Simulation summary

PbIn$_{2}$S$_{4}$ (C2/m, #12) by hybrid DFT (HSE06) => valence-band N$_{v}$*K* at the HSE06 level 2.1, smallest eigenvalue of the HSE06 hole effective mass tensor 0.20 mₑ, largest principal hole effective mass (HSE06) 3.37 mₑ, HSE06 minimum direct VB1–VB2 splitting near the VBM 0.81 eV, assured valence-band Fermi surface complexity factor N$_{v}$*K* from HSE06 2.0, assured DOS mass m$_{d}$* for holes from HSE06 0.63 mₑ
In$_{2}$SnS$_{4}$ (C2/m, #12) by hybrid DFT (HSE06) => valence-band N$_{v}$*K* at the HSE06 level 6.2, smallest eigenvalue of the HSE06 hole effective mass tensor 0.20 mₑ, largest principal hole effective mass (HSE06) 6.62 mₑ, HSE06 minimum direct VB1–VB2 splitting near the VBM 1.40 eV, assured valence-band Fermi surface complexity factor N$_{v}$*K* from HSE06 3.9, assured DOS mass m$_{d}$* for holes from HSE06 0.92 mₑ
OsSbS (P21/c) by hybrid DFT (HSE06) => valence-band N$_{v}$*K* at the HSE06 level 2.3, smallest eigenvalue of the HSE06 hole effective mass tensor 0.93 mₑ, largest principal hole effective mass (HSE06) 3.78 mₑ, HSE06 minimum direct VB1–VB2 splitting near the VBM 0.11 eV, assured valence-band Fermi surface complexity factor N$_{v}$*K* from HSE06 1.1, assured DOS mass m$_{d}$* for holes from HSE06 1.01 mₑ
alpha-dysprosium(III) sulfide by hybrid DFT (HSE06) (remark: without spin-orbit coupling) => valence-band N$_{v}$*K* at the HSE06 level 1.2, smallest eigenvalue of the HSE06 hole effective mass tensor 0.40 mₑ, largest principal hole effective mass (HSE06) 1.69 mₑ, HSE06 minimum direct VB1–VB2 splitting near the VBM 0.27 eV, assured valence-band Fermi surface complexity factor N$_{v}$*K* from HSE06 1.2, assured DOS mass m$_{d}$* for holes from HSE06 0.76 mₑ
Cu2ZnSiTe2Se2 (C2) by hybrid DFT (HSE06) => valence-band N$_{v}$*K* at the HSE06 level 0.9, smallest eigenvalue of the HSE06 hole effective mass tensor 0.44 mₑ, largest principal hole effective mass (HSE06) 0.87 mₑ, HSE06 minimum direct VB1–VB2 splitting near the VBM 0.07 eV, assured valence-band Fermi surface complexity factor N$_{v}$*K* from HSE06 0.9, assured DOS mass m$_{d}$* for holes from HSE06 0.52 mₑ
CuAlSiSe$_{4}$ (I-4, #82) by hybrid DFT (HSE06) => valence-band N$_{v}$*K* at the HSE06 level 6.0, smallest eigenvalue of the HSE06 hole effective mass tensor 1.21 mₑ, largest principal hole effective mass (HSE06) 1.41 mₑ, HSE06 minimum direct VB1–VB2 splitting near the VBM 0.01 eV, assured valence-band Fermi surface complexity factor N$_{v}$*K* from HSE06 2.6, assured DOS mass m$_{d}$* for holes from HSE06 2.36 mₑ
AgCuIn$_{2}$Te$_{2}$Se$_{2}$ (C2, #5) by hybrid DFT (HSE06) => valence-band N$_{v}$*K* at the HSE06 level 0.9, smallest eigenvalue of the HSE06 hole effective mass tensor 0.26 mₑ, largest principal hole effective mass (HSE06) 0.81 mₑ, HSE06 minimum direct VB1–VB2 splitting near the VBM 0.07 eV, assured valence-band Fermi surface complexity factor N$_{v}$*K* from HSE06 0.9, assured DOS mass m$_{d}$* for holes from HSE06 0.42 mₑ
PbPtSe (P2$_{1}$3, #198) by hybrid DFT (HSE06) => valence-band N$_{v}$*K* at the HSE06 level 7.0, smallest eigenvalue of the HSE06 hole effective mass tensor 0.27 mₑ, largest principal hole effective mass (HSE06) 0.27 mₑ, HSE06 minimum direct VB1–VB2 splitting near the VBM 0.35 eV, assured valence-band Fermi surface complexity factor N$_{v}$*K* from HSE06 7.0, assured DOS mass m$_{d}$* for holes from HSE06 0.99 mₑ
Cu2GaAlSeS3 (P1) by hybrid DFT (HSE06) => valence-band N$_{v}$*K* at the HSE06 level 1.2, smallest eigenvalue of the HSE06 hole effective mass tensor 0.47 mₑ, largest principal hole effective mass (HSE06) 1.77 mₑ, HSE06 minimum direct VB1–VB2 splitting near the VBM 0.07 eV, assured valence-band Fermi surface complexity factor N$_{v}$*K* from HSE06 1.2, assured DOS mass m$_{d}$* for holes from HSE06 0.93 mₑ
PtSnTe (P2$_{1}$3, #198) by hybrid DFT (HSE06) => valence-band N$_{v}$*K* at the HSE06 level 8.4, smallest eigenvalue of the HSE06 hole effective mass tensor 0.23 mₑ, largest principal hole effective mass (HSE06) 0.23 mₑ, HSE06 minimum direct VB1–VB2 splitting near the VBM 0.46 eV, assured valence-band Fermi surface complexity factor N$_{v}$*K* from HSE06 8.4, assured DOS mass m$_{d}$* for holes from HSE06 0.97 mₑ
BeHgTe₂ (No. 122) by hybrid DFT (HSE06) => valence-band N$_{v}$*K* at the HSE06 level 1.3, smallest eigenvalue of the HSE06 hole effective mass tensor 0.43 mₑ, largest principal hole effective mass (HSE06) 0.45 mₑ, HSE06 minimum direct VB1–VB2 splitting near the VBM 0.01 eV, assured valence-band Fermi surface complexity factor N$_{v}$*K* from HSE06 1.3, assured DOS mass m$_{d}$* for holes from HSE06 0.54 mₑ
Tl2HgSnTe4 (I-42m) by hybrid DFT (HSE06) => valence-band N$_{v}$*K* at the HSE06 level 1.3, smallest eigenvalue of the HSE06 hole effective mass tensor 0.39 mₑ, largest principal hole effective mass (HSE06) 1.81 mₑ, HSE06 minimum direct VB1–VB2 splitting near the VBM 0.41 eV, assured valence-band Fermi surface complexity factor N$_{v}$*K* from HSE06 1.3, assured DOS mass m$_{d}$* for holes from HSE06 0.63 mₑ
Cu$_{2}$GeTe$_{2}$Se (Cmc2$_{1}$, #36) by hybrid DFT (HSE06) => valence-band N$_{v}$*K* at the HSE06 level 1.0, smallest eigenvalue of the HSE06 hole effective mass tensor 0.39 mₑ, largest principal hole effective mass (HSE06) 1.75 mₑ, HSE06 minimum direct VB1–VB2 splitting near the VBM 0.09 eV, assured valence-band Fermi surface complexity factor N$_{v}$*K* from HSE06 1.0, assured DOS mass m$_{d}$* for holes from HSE06 0.60 mₑ
Pb$_{2}$S$_{5}$ (P1, #1) by hybrid DFT (HSE06) => valence-band N$_{v}$*K* at the HSE06 level 1.8, smallest eigenvalue of the HSE06 hole effective mass tensor 0.34 mₑ, largest principal hole effective mass (HSE06) 4.49 mₑ, HSE06 minimum direct VB1–VB2 splitting near the VBM 0.70 eV, assured valence-band Fermi surface complexity factor N$_{v}$*K* from HSE06 1.8, assured DOS mass m$_{d}$* for holes from HSE06 0.83 mₑ
CdSiN$_{2}$ (Pna2$_{1}$, #33) by hybrid DFT (HSE06) => valence-band N$_{v}$*K* at the HSE06 level 2.7, smallest eigenvalue of the HSE06 hole effective mass tensor 0.56 mₑ, largest principal hole effective mass (HSE06) 2.34 mₑ, HSE06 minimum direct VB1–VB2 splitting near the VBM 0.00 eV, assured valence-band Fermi surface complexity factor N$_{v}$*K* from HSE06 2.7, assured DOS mass m$_{d}$* for holes from HSE06 2.05 mₑ
PbS2 (I4/mcm) by hybrid DFT (HSE06) => valence-band N$_{v}$*K* at the HSE06 level 1.0, smallest eigenvalue of the HSE06 hole effective mass tensor 0.13 mₑ, largest principal hole effective mass (HSE06) 0.20 mₑ, HSE06 minimum direct VB1–VB2 splitting near the VBM 0.59 eV, assured valence-band Fermi surface complexity factor N$_{v}$*K* from HSE06 1.0, assured DOS mass m$_{d}$* for holes from HSE06 0.17 mₑ
Te17Se12 (P1) by hybrid DFT (HSE06) => valence-band N$_{v}$*K* at the HSE06 level 1.4, smallest eigenvalue of the HSE06 hole effective mass tensor 0.43 mₑ, largest principal hole effective mass (HSE06) 3.35 mₑ, HSE06 minimum direct VB1–VB2 splitting near the VBM 0.12 eV, assured valence-band Fermi surface complexity factor N$_{v}$*K* from HSE06 1.4, assured DOS mass m$_{d}$* for holes from HSE06 1.18 mₑ
CuHg2AlTe4 (Pmn21) by hybrid DFT (HSE06) => valence-band N$_{v}$*K* at the HSE06 level 0.9, smallest eigenvalue of the HSE06 hole effective mass tensor 0.24 mₑ, largest principal hole effective mass (HSE06) 0.87 mₑ, HSE06 minimum direct VB1–VB2 splitting near the VBM 0.04 eV, assured valence-band Fermi surface complexity factor N$_{v}$*K* from HSE06 0.9, assured DOS mass m$_{d}$* for holes from HSE06 0.38 mₑ
Cu3VSe4 (P-43m) by hybrid DFT (HSE06) => valence-band N$_{v}$*K* at the HSE06 level 2.1, smallest eigenvalue of the HSE06 hole effective mass tensor 0.70 mₑ, largest principal hole effective mass (HSE06) 0.70 mₑ, HSE06 minimum direct VB1–VB2 splitting near the VBM 0.00 eV, assured valence-band Fermi surface complexity factor N$_{v}$*K* from HSE06 2.1, assured DOS mass m$_{d}$* for holes from HSE06 1.14 mₑ
Ag2HgGeTe2Se2 (C2) by hybrid DFT (HSE06) => valence-band N$_{v}$*K* at the HSE06 level 1.2, smallest eigenvalue of the HSE06 hole effective mass tensor 0.21 mₑ, largest principal hole effective mass (HSE06) 1.09 mₑ, HSE06 minimum direct VB1–VB2 splitting near the VBM 0.12 eV, assured valence-band Fermi surface complexity factor N$_{v}$*K* from HSE06 1.2, assured DOS mass m$_{d}$* for holes from HSE06 0.43 mₑ
Cd$_{2}$ZnS$_{3}$ (Cc, #9) by hybrid DFT (HSE06) => valence-band N$_{v}$*K* at the HSE06 level 1.7, smallest eigenvalue of the HSE06 hole effective mass tensor 0.90 mₑ, largest principal hole effective mass (HSE06) 0.97 mₑ, HSE06 minimum direct VB1–VB2 splitting near the VBM 0.01 eV, assured valence-band Fermi surface complexity factor N$_{v}$*K* from HSE06 1.7, assured DOS mass m$_{d}$* for holes from HSE06 1.34 mₑ
TlBSe$_{3}$ (Cc, #9) by hybrid DFT (HSE06) => valence-band N$_{v}$*K* at the HSE06 level 1.3, smallest eigenvalue of the HSE06 hole effective mass tensor 0.70 mₑ, largest principal hole effective mass (HSE06) 2.79 mₑ, HSE06 minimum direct VB1–VB2 splitting near the VBM 0.53 eV, assured valence-band Fermi surface complexity factor N$_{v}$*K* from HSE06 1.3, assured DOS mass m$_{d}$* for holes from HSE06 1.25 mₑ
hexagonal antiperovskite Ba$_{3}$SbN by hybrid DFT (HSE06) => valence-band N$_{v}$*K* at the HSE06 level 0.9, smallest eigenvalue of the HSE06 hole effective mass tensor 0.23 mₑ, largest principal hole effective mass (HSE06) 0.39 mₑ, HSE06 minimum direct VB1–VB2 splitting near the VBM 0.04 eV, assured valence-band Fermi surface complexity factor N$_{v}$*K* from HSE06 0.9, assured DOS mass m$_{d}$* for holes from HSE06 0.29 mₑ
ZnHfN$_{2}$ (P3m1, #156) by hybrid DFT (HSE06) => valence-band N$_{v}$*K* at the HSE06 level 1.1, smallest eigenvalue of the HSE06 hole effective mass tensor 0.45 mₑ, largest principal hole effective mass (HSE06) 1.69 mₑ, HSE06 minimum direct VB1–VB2 splitting near the VBM 0.09 eV, assured valence-band Fermi surface complexity factor N$_{v}$*K* from HSE06 1.1, assured DOS mass m$_{d}$* for holes from HSE06 0.62 mₑ
AgGa$_{2}$AsSe$_{2}$ (I-4m2, #119) by hybrid DFT (HSE06) => valence-band N$_{v}$*K* at the HSE06 level 0.7, smallest eigenvalue of the HSE06 hole effective mass tensor 0.50 mₑ, largest principal hole effective mass (HSE06) 0.72 mₑ, HSE06 minimum direct VB1–VB2 splitting near the VBM 0.12 eV, assured valence-band Fermi surface complexity factor N$_{v}$*K* from HSE06 0.7, assured DOS mass m$_{d}$* for holes from HSE06 0.42 mₑ
cadmium diarsenide (I4$_{1}$22, #98) by hybrid DFT (HSE06) => valence-band N$_{v}$*K* at the HSE06 level 1.2, smallest eigenvalue of the HSE06 hole effective mass tensor 0.35 mₑ, largest principal hole effective mass (HSE06) 0.80 mₑ, HSE06 minimum direct VB1–VB2 splitting near the VBM 0.41 eV, assured valence-band Fermi surface complexity factor N$_{v}$*K* from HSE06 0.9, assured DOS mass m$_{d}$* for holes from HSE06 0.26 mₑ